First-principles data

crystal, case, theory, remark, core-electron binding energy shift ΔCEBE of O 1s from the O mean in the defect-free film [eV]
InGaZnO4 in a low-density amorphous state at 5.24 g/cm³, "O atom (neighbours Ga at 1.85 Å (which has 4 O), Ga at 1.90 Å (5 O), In at 2.09 Å (3 O); 3.79 Å from the defect) at an O vacancy holding one H (charge -1; as H on metal; the missing O was bonded to 2 In and 2 Zn; nearest metals In at 1.5 Å, In at 2.1 Å, Zn at 2.5 Å, Zn at 2.6 Å and Ga at 3.9 Å)", HSE06 ΔSCF on r2SCAN geometries, "not checked against measurements; a learned potential made the glass; metals trap two of the electrons, and in HSE06 such forms are almost never as stable as charge +1; without the cell's charged background, about 0.2 eV higher per unit of positive charge", -0.36